We ran HSE on tetragonal As3 Ga6 P2 Sb1 (space group P-4m2) (+3% (001) biaxial strain, out-of-plane dimension fixed) and found that its calculated band gap E$_{g}$ is 0.87 eV.
We ran HSEsol on tetragonal Be1 K2 O2 (space group I4/mmm) and found that its calculated band gap E$_{g}$ is 4.21 eV.
When orthorhombic Al1 Nb5 (space group Cmmm) is calculated with LDA, the calculated band gap E$_{g}$ is 0.00 eV.
We ran HSE on trigonal Mg2 N2 Sr1 (space group P-3m1) (+2% (0001) biaxial strain, out-of-plane dimension fixed) and found that its calculated band gap E$_{g}$ is 2.63 eV.